When a surface Hf atom (bonded to 3 O and 4 F, and to C of the adsorbate; 2.2 Å below the adsorbate-free surface's top heavy atom) beside intact adsorbed AlEt3 on fluorinated monoclinic HfO2(-111), with 18.3 F per nm² (coverage 0.76 per nm²) is calculated with r²SCAN ΔSCF on r²SCAN+rVV10 geometries (remark: its lab check passed, but had no case like this; the surface is metastable, as it has a lower form; partly dissociated, with a bond stretched by over 18%; a bond of the surface opens; less sure, as electrons probably drifted into a level that the hole pulls down; less sure for a transition metal in a compound), the Hf 4f7/2 chemical shift referenced to the substrate's own Hf 4f7/2 line is 0.48 eV and the core-hole screening contribution to the Hf 4f7/2 BE shift relative to the substrate signal is -0.02 eV.